Calculated properties

We ran DFT-PBEsol on a Ge_{Sn} center in A15 V₃Sn (Pm3̄n) (site fraction 1/8) and found that its near-Fermi-level density of states (DOS, window half-width ≈ 0.4 eV) is 1.311 states/eV per atom.
We ran DFT-PBEsol on the (100) face of BaScSn (P4/nmm) (film 7.4 angstroms in thickness) and found that its theoretical band gap is 0.00 eV.